Simulation summary

| crystal | symmetry | method | result |
|---|---|---|---|
| Ag2Co2GeO6 | C2/m | r2SCAN+U | mean Bader basin volume (Ag) 18.0 Å³; mean Bader basin volume (Co) 7.1 Å³; mean Bader basin volume (Ge) 6.2 Å³; mean Bader basin volume (O) 11.0 Å³ |
| Ag4PaF10 | I4/m | r²SCAN | resistivity times mean free path along worst axis 115 ×10⁻¹⁶ Ω m²; spin polarisation of current -100 % |
| NaBa4P3O | I4/mcm | r2SCAN+rVV10 | mean Bader basin volume (Na) 11.7 Å³; mean Bader basin volume (Ba) 27.7 Å³; mean Bader basin volume (P) 37.3 Å³; mean Bader basin volume (O) 17.6 Å³ |
| NiPd8Al2 | Immm | r²SCAN | mean Bader charge (Ni) 0.37 e; mean Bader charge (Pd) -0.53 e; mean Bader charge (Al) 1.94 e |